DFT results

orthorhombic TiIr (Cmmm), (110) facet; r²SCAN (remark: on (110), O next to Ti, H to Ir and Ti); dissociation barrier of adsorbed H2O (r2SCAN): 0.22 eV; dissociative chemisorption energy of H2O with fragments on neighbouring sites at the r²SCAN level: -1.93 eV; ETS for H2O dissociation in r2SCAN: -0.726 eV
orthorhombic Mn5Ga3 (Cmmm), (221) facet; r²SCAN (remark: on the first side of (221), next to Mn); dissociation barrier of adsorbed H2O (r2SCAN): 0.65 eV; dissociative adsorption barrier of gas-phase H2O (r2SCAN): 0.11 eV; dissociative chemisorption energy of H2O with fragments on neighbouring sites at the r²SCAN level: -2.08 eV; ETS for H2O dissociation in r2SCAN: 0.113 eV
rhombohedral Zr4CN3 (R-3m), (01-18) facet; r²SCAN (remark: on (01−18), O next to Zr, H to C and Zr); dissociation barrier of adsorbed H2O (r2SCAN): 0.21 eV; ETS for H2O dissociation in r2SCAN: -0.53 eV
rhombohedral Nb2Cr2C3 (R-3m), (10-17) facet; r²SCAN (remark: on (10−17), O next to Cr, H to C and Cr); dissociation barrier of adsorbed H2O (r2SCAN): 0.52 eV; ETS for H2O dissociation in r2SCAN: -0.17 eV
HgTi3N2 (P63/mmc), (0001) surface; r²SCAN (remark: on (0001), next to Ti); dissociation barrier of adsorbed H2O (r2SCAN): 0.53 eV; ETS for H2O dissociation in r2SCAN: -0.198 eV; dissociative chemisorption energy of H2O with fragments on neighbouring sites at the r²SCAN level: -3.26 eV
cubic W (Pm-3n), (100) facet; r²SCAN (remark: on (100)); dissociation barrier of adsorbed H2O (r2SCAN): 0.29 eV; dissociative chemisorption energy of H2O with fragments on neighbouring sites at the r²SCAN level: -2.61 eV; ETS for H2O dissociation in r2SCAN: -0.718 eV
Th2Ge (I4/mcm), (110) surface; r²SCAN (remark: on the second side of (110), O next to Th, H to Ge and Th); dissociation barrier of adsorbed H2O (r2SCAN): 0.35 eV; ETS for H2O dissociation in r2SCAN: -0.556 eV
TiNiSi-type LaPdSn, (101) facet; r²SCAN (remark: on (101), O next to La, H to La and Pd); dissociation barrier of adsorbed H2O (r2SCAN): 0.09 eV; ETS for H2O dissociation in r2SCAN: -0.868 eV; dissociative chemisorption energy of H2O with fragments on neighbouring sites at the r²SCAN level: -1.86 eV